Calculated properties

Within one-shot HSE06 on r2SCAN+rVV10 orbitals and geometries, a free-standing (001) film of 6 cation layers cut from antipolar orthorhombic (Pbca) HfO2 (indexed on a 10.0 × 5.2 × 5.0 Å cell, with 2 HF taken up on each face per 52 Å² cell) (remark: not checked against measurements; sensitive to the arrangement of H; the k-mesh can miss a band edge) is found to have an electron affinity (from the bulk band edge, mean of both faces) of 2.95 eV.